DFT results

Formula  Symmetry  System  Method  Result
InBi3Se6  R3m, no. 160  -  rev-vdW-DF2  density ρ 7.17 g/cc; formation energy ΔEcp relative to the most competing phases 1 meV per atom
Ni2TiO4  Fd-3m  -  r2SCAN meta-GGA  shear modulus μ 73 GPa; modulus of elasticity 195 GPa
Bi2OSe2  P4/nmm, no. 129  temperature: 300, carriers: electrons, doping: 19  phonons at Γ and the response to a field (r2SCAN+rVV10)  effective polar phonon energy 21 meV
SnGaDy2  P2_1/m, no. 11  -  r2SCAN+rVV10  density ρ 8.50 g/cc; formation energy ΔEcp relative to the most competing phases 7 meV per atom; D(EF) 0.64 per eV per atom
calcium gallium sulfide (CaGa2S4)  P2_1/c, no. 14  -  r2SCAN meta-GGA  phonon mean free path at 50% cumulative lattice thermal conductivity at room temperature (BTE, r2SCAN) 27.9 nm; fractional four-phonon contribution to the inverse lifetime of heat-carrying phonons at room temperature from Boltzmann transport theory at the r2SCAN level 7.3 %
Mg2BaS3  Cmcm, no. 63  -  r2SCAN+rVV10  net spin moment 0.00 μ_B/atom
Y3Ge5  Fdd2, no. 43  -  r2SCAN meta-GGA  intrinsic resistivity at 300 K 122.9 μΩ cm
Sr4HfTi3O12  I4mm  -  r2SCAN with the gap of HSE06, with independent particles  largest principal refractive index in the long-wavelength limit 2.13; single-oscillator energy E0 7.9 eV
Gd2SiI2  P-3m1  -  r2SCAN meta-GGA  formation energy -1.30 eV per atom
Rh3Ca2P  R-3m, no. 166  -  r2SCAN, with independent particles  imaginary refractive index k of the film at 365 nm 2.21; n_film(365 nm) 1.74
MgTi3Co4  R-3m  -  r2SCAN meta-GGA  largest local moment 1.20 μ_B; magnetisation μ0M 0.22 T; magnitude of the spin polarisation P at the Fermi energy 88 %; FM stabilisation energy against the most favourable competing order 39 meV per magnetic atom
CdSc6Te2  Pnma, no. 62  -  DFT (PBEsol)  formation energy -0.64 eV per atom
Mo5B3  I4/mcm, no. 140  -  r2SCAN, from the Fermi surface  average plasma frequency 5.58 eV
MoYO3  Pnma, no. 62  -  HSE06, on the structure from r2SCAN+U  high-frequency dielectric constant ε∞ 5.25
La3Sb2S  Fddd, no. 70  -  r2SCAN+rVV10  K0 64 GPa
PdNb2  Fmmm, no. 69  -  r2SCAN meta-GGA  K0 193 GPa